First-principles data

[DFT-r2SCAN] Co at the Σ5 (001) twist grain boundary in fcc Ir, substituting for Ir, 1.35 solute atoms per nm²: nearest-neighbor Co-Ir distance (shortest) = 2.65 angstrom, Bader-analysis charge state of the cobalt solute (negative = electrons gained) = 0.58 e, additional expansion perpendicular to the boundary plane vs. the clean boundary = -0.03 angstrom